{"formula": "Ba2V2O7 (barium pyrovanadate)", "sg": "C2/m, No. 12", "xc": "r²SCAN", "mean distance from Ba to its 6 nearest neighbours [Å]": 2.676}
{"formula": "K4CdP2", "sg": "R-3m, No. 166", "xc": "LDA", "mean electron effective mass [m_e]": 0.26}
{"formula": "AgZn5", "sg": "P-62m", "xc": "r²SCAN", "lattice constant a [Å]": 4.816, "lattice constant c [Å]": 4.332, "density [g/cm³]": 8.296, "mean distance to the nearest neighbour [Å]": 2.687}
{"formula": "ordered Hg0.4Cd0.6S0.4Te0.6", "sg": "Imm2, No. 44", "xc": "PET-MAD-S 1.6 (machine-learned potential)", "formation energy [eV/atom]": -0.5}
{"formula": "BaAuIn2Si", "sg": "I4mm, No. 107", "xc": "HSEsol", "density of states within about 0.2 eV of the Fermi level [states/eV per atom]": 0.252}
{"formula": "MgZn3O4", "sg": "Cmmm", "xc": "HSE06", "remark": "doubtful: it includes the strain energy of another functional's geometry", "formation energy [eV/atom]": -1.8}
{"formula": "GaB2Sb3", "sg": "P3m1, No. 156", "xc": "PBEsol", "elastic constant C33 [GPa]": 176.0, "elastic constant C44 [GPa]": 38.94, "Poisson's ratio (Hill average)": 0.259, "Vickers hardness (empirical estimate) [GPa]": 6.766, "longitudinal speed of sound in a polycrystal [km/s]": 4.796, "transverse speed of sound in a polycrystal [km/s]": 2.735}
{"formula": "AuGaS2", "sg": "P42/m", "xc": "MACE-MPA-0 (machine-learned potential)", "remark": "without LO-TO splitting", "highest zone-center phonon frequency [cm-1]": 328}
{"formula": "BaVNiAs2", "sg": "I-4m2, No. 119", "xc": "TM", "net magnetic moment [μB/atom]": 0.2}
{"formula": "Rb2ThAu2Te4", "sg": "C2/m, No. 12", "case": "fixed K2ThAu2Te4 cell", "xc": "HSE06", "theoretical smallest direct gap [eV]": 1.211}
{"formula": "CuV2O6", "sg": "P-1", "case": "-1% uniaxial strain along [001]", "xc": "WC", "theoretical band gap [eV]": 0.6}
{"formula": "KAgZrF6", "sg": "P312", "xc": "HSE12+SOC", "lowest optical phonon at the zone centre (negative if imaginary) [cm⁻¹]": 26.76}